Calculated properties

Crystal	Symmetry	Case	Method	Remark	Result
CaPt4Ge2	P42/mnm	(0 0 1) slab, 5.9 Å film	MACE-MPA-0 (machine-learned potential)	-	surface energy 1.32 J/m²
AuCu3-type Pu3Ga	-	(1 1 1) slab, 5.1 Å film	HSE	not the ground state	calculated band gap 0.00 eV
Ta2NbP3	R32	(10-10) slab, 6.6 Å film	r2SCAN+SOC	doubtful: the average over energy may be far from the value at the Fermi level itself, and can even change the other way	density of states within about 0.2 eV of the Fermi level 0.353 states/eV per atom
NbPd	P4/mmm	-	GGA-PBEsol	-	density of states within about 0.2 eV of the Fermi level 0.808 states/eV per atom; mean Fermi velocity 5.042 10⁵ m/s
MgAuF5	P-1	Ag substituting for Mg, 1 in 4	GGA-PBEsol	-	calculated gap between filled and empty levels 0.574 eV
Rb2KMnF6	I4/m	-	r²SCAN	-	largest spin moment on one atom 3.433 μB
CaPtAs	P-6m2	(11-20) slab, 10.5 Å film	HSE	doubtful: it includes the strain energy of another functional's geometry	surface energy 1.03 J/m²
Zr2PtGe	-	(010) slab, about 8 Å thick (on the ordered crystal's own axes), with Au for the outermost Pt	HSE	-	calculated band gap 0.00 eV
TaAs	P63/mmc	(11-20) slab, 10.0 Å film	r²SCAN	-	density of states within about 0.2 eV of the Fermi level 0.378 states/eV per atom
wurtzite MgTe	-	Ge substituting for Te (Ge_Te), 1 in 18	optB88-vdW+SOC	-	net spin moment of the cell 1.977 μB; largest spin moment on one atom 0.515 μB; largest orbital moment on one atom, in size 0.026 μB
Rb2BaCd2Se4	C2/m	-	AK13	-	mean electron mass 0.63 electron masses
La2IrAu3Al4	P-4m2	neutral Ir-on-Al antisite (site 1 of 3), 30-atom cell, from the pure elements	GGA-PBEsol	-	defect formation energy 1.82 eV
ScGa4Al3N8	Cm	Si substituting for Ga (site 4 of 4), 1 in 8	r²SCAN	-	net spin moment of the cell 0.958 μB; largest spin moment on one atom 0.147 μB
ScHfN	P3m1	(11-20) slab, 6.4 Å film	rMS-RPBEl	-	calculated band gap 0.00 eV
BaMn2Bi2	I4/mmm	(1 0 0) slab, 6.8 Å film	r²SCAN	not the ground state; doubtful	spin polarisation near the Fermi level 57.78 %
cubic Hf3N4	-	Rh substituting for Hf (Rh_Hf), 1 in 12	BEEF-vdW	-	substitution energy 6.61 eV
Cs4CuBr3	Cmmm	-	GGA-PBEsol	-	bulk modulus 11 GPa
FeAl6	Cmcm	Si substituting for Al (site 1 of 3), 1 in 24	r²SCAN	-	lattice constant a 7.332 Å; lattice constant b 6.450 Å; lattice constant c 8.605 Å; mean distance from the doped site to its 11 nearest neighbours 2.680 Å; change in volume per atom -0.891 %
BaRu2BP	I4mm	(100) surface, 8.0 Å film	TM	-	calculated band gap 0.00 eV
ordered Ga0.5Al0.5Bi	I-42d	-	GGA-PBEsol	-	bulk modulus 42 GPa
gupeiite (Fe3Si)	-	-	mBEEF	-	density of states within about 0.4 eV of the Fermi level 0.736 states/eV per atom; spin polarisation near the Fermi level -15.74 %
Hf2MnB2	P4/mbm	-	SevenNet-l3i5 (machine-learned potential)	-	volume 12.5 Å³ per atom
columbite-type SnO2	-	P substituting for Sn (P_Sn), 1 in 8	HSE	doubtful: it includes the strain energy of another functional's geometry	substitution energy 2.02 eV
TaPd2Au6	C2/m	(001) surface, 12.2 Å film	r²SCAN	-	calculated band gap 0.00 eV